r²SCAN gives an O atom (bonded to 3 In; 3.99 Å from the defect) at interstitial H (charge -1; as a hydroxyl; nearest metals Zn at 2.6 Å, In at 2.9 Å, In at 2.9 Å, Ga at 3.0 Å and In at 3.1 Å) in In-Ga-Zn oxide (amorphous, 3:1:1 metal atomic ratio) (remark: not checked against measurements; a learned potential made the glass; it may ionize in a larger cell; metals trap two of the electrons, and in HSE06 such forms are almost never as stable as charge +1; without the cell's charged background, about 0.2 eV higher per unit of positive charge; with the core hole its sign may differ) a ΔE_B(O 1s, initial state) with respect to the pristine-film O average of -0.33 eV and an initial-state ΔBE(O 1s) vs. the same atom without the defect of 0.09 eV.